r2SCAN+D3(BJ) run on K2HOCl [P21/m], (010) surface, 8.3 Å film finished: ionization energy = 5.05 eV
GGA-PBEsol run on KO₃I [P2₁/m, #11], (100) face, 8.3 Å thick finished: ⟨d_NN⟩ = 1.999 Å, slab thickness between the outermost nuclei = 7.891 Å, minimum distance between any two atoms = 1.801 Å
PBEsol+SOC run on FeCoPd2 [I4/mmm], (100) surface, 3.7 Å film finished: E_vac − E_F = 4.77 eV
BEEF-vdW run on silver tetrathiophosphate (Ag₃PS₄) [Pmn2₁, #31], Mg-on-P substitution, 1/4 substitution (remark: doubtful: it includes the strain energy of another functional's geometry) finished: substitutional energy = 0.72 eV
HSE run on Ti₆PtSn₂ [P-62m, #189], neutral vacant Sn site, 27-atom host supercell finished: density of electronic states g(E) within roughly 0.4 eV on either side of the Fermi level = 0.723 states/eV per atom
GAM run on Hf2ZrNi4Ge2Si2 [Imm2] finished: E_f = -0.87 eV per atom
HSE run on CaPb4Te4Se [I4/m] finished: crystal density = 7.296 g/cc, ⟨d_NN⟩ = 3.128 Å, lattice constant a = 10.15 Å, cell length c = 6.443 Å, average distance from Te to its 6 nearest neighbors = 3.235 Å, average distance from Se to its 6 nearest neighbors = 3.135 Å
WC run on Nb₂Co₇, slab model of the (001) surface, approximately 12 Å thick finished: net magnetization = 0.78 μ_B/atom
HSE run on Co2FeSi [Fm-3m], In substituting for Fe, 1 in 8 (remark: doubtful: it includes the strain energy of another functional's geometry) finished: substitutional energy = 2.71 eV
GAM run on Ba₂ZnO₃ [C2/c, #15], C-on-O substitution (site 1 of 4), 1/12 substitution finished: total magnetization of the cell = 2.001 Bohr magnetons, largest single-site spin moment (m_max) = 0.833 Bohr magnetons
LDA run on Cs₂MgI₄ [I4/mmm, #139], (100) face, 14.5 Å thick finished: conduction band minimum below the vacuum level = 3.13 eV
r²SCAN run on RhNi₄ [I4/m, #87], (101) face, 9.0 Å thick finished: ⟨d_NN⟩ = 2.419 Å, slab thickness between the outermost nuclei = 8.053 Å, minimum distance between any two atoms = 2.377 Å
revTPSS run on TiNb2Ru6Al3 [I4/mmm] finished: density of electronic states g(E) within roughly 0.4 eV on either side of the Fermi level = 0.507 states/eV per atom
LAK run on Pd₂GeO₆, 2D slab finished: conduction band minimum below the vacuum level = 6.22 eV
r²SCAN run on In3NSb2 [I-4m2], neutral In vacancy (next to 4 Sb), 30-atom cell finished: density of electronic states g(E) within roughly 0.4 eV on either side of the Fermi level = 0.237 states/eV per atom
rVV10 run on nickel phosphorus triselenide (NiPSe₃) [C2/m, #12] (remark: not the ground state) finished: E_f = -0.10 eV per atom